crystal, system, functional, remark, Hf–Si separation at the saddle point for the bond that forms [Å], N–Si separation at the saddle point for the bond that forms [Å], dTS(Hf–N) of the bond cleaved in the reaction [Å], interatomic Si–Si distance at the TS for a bond that breaks [Å], lower bound on the magnitude of the imaginary vibrational frequency at the transition state [cm-1]
"H-capped silicon (100)-(2×1) surface, one H on each atom of the dimers", "reaction Hf(NEtMe)4 → Hf(NEtMe)3* + NEtMe* (opening one of the surface's Si-Si bonds; Hf(NEtMe)4 = tetrakis(ethylmethylamido)hafnium), 1.18 nm² supercell", r2SCAN+rVV10, crowded by its periodic images, 3.04, 1.88, 2.50, 2.91, 55